When the (001) surface of BaHfSe<sub>3</sub> [Cmcm] (slab thickness = 10.4 Å) is calculated with HISS+SOC, the computed min. direct gap is 2.405 eV.
We ran PBEsol on the (100) surface of CoPtNi<sub>2</sub> [I4/mmm] (slab thickness = 7.2 Å) and found that its nearest-neighbor distance averaged over all atoms is 2.468 Å, its height difference between the highest and lowest nuclei in the film is 5.457 Å and its min. internuclear distance is 2.445 Å.
When the (110) surface of Ba<sub>2</sub>LaAu [P4mm] (slab thickness = 13.8 Å) is calculated with r2SCAN, the electronic density of states near the Fermi level (within about 0.2 eV) is 1.341 states/eV per atom.
We ran r2SCAN+SOC on a neutral Ti-on-Pt antisite defect (TiPt) (site 3 of 3) in Ti<sub>4</sub>CoPt<sub>3</sub>Si<sub>4</sub> [Pm] (24-atom cell, chemical potentials of the pure elements) (remark: doubtful: it includes the strain energy of another functional's geometry) and found that its defect formation enthalpy ΔH<sub>f</sub> is 1.43 eV.
We ran HSE06 on Cu<sub>2</sub>ZnSiS<sub>2</sub>Se<sub>2</sub> [C2] and found that its computed widest gap in the density of states around E<sub>F</sub> is 2.051 eV and its computed E<sub>LUMO</sub> − E<sub>HOMO</sub> is 2.051 eV.
We ran LDA on Fe3NiGa12 [Amm2] (remark: doubtful: it includes the strain energy of another functional's geometry) and found that its formation energy is -0.30 eV per atom.
We ran r2SCAN+rVV10 on a substitutional Sb impurity at the Se site (Sb<sub>Se</sub>) (site 8 of 9) in VPt<sub>4</sub>SSe<sub>9</sub> [P3m1] (1 of 27 replaced) (remark: doubtful: it includes the strain energy of another functional's geometry) and found that its substitutional energy is 0.50 eV.
We ran LDA on the (100) surface of RuIr3Co [C2/m] (9.7 Å film) and found that its magnetization M is 0.30 μB/atom.